Calculated properties

Crystal, Space group, System, Method, Density of states within about 0.2 eV of the Fermi level [states/eV per atom]
AlBNSb(11-20), #160, 8.5 Å film, DFT-LDA, 0.118
stage-1 LiC6(10-10), -, 3.7 Å film, r2SCAN meta-GGA, 0.165
SnSTe, #156, "two-dimensional (2D) nanosheet, 3 layers", r2SCAN+D3(BJ), 0.288
MoTaGe2Si2, -, "slab model of the (100) surface, about 8 Å thick (on the ordered crystal's own axes), with Ti for the outermost Ge", DFT (PBE), 0.668